- CN substituting for S in freestanding monolayer 2H-MoS2: DFT-HSE06 stable defect charge q (EF = midgap) 0.00 e, most positive thermodynamically stable charge 1 e, most negative stable charge state -1 e
- C_S defect in freestanding single-layer 2H-WS2 at +2% biaxial strain: dielectric-dependent range-separated hybrid r2SCAN stable defect charge q (EF = midgap) 0.00 e, most positive thermodynamically stable charge 0.00 e, most negative stable charge state -1 e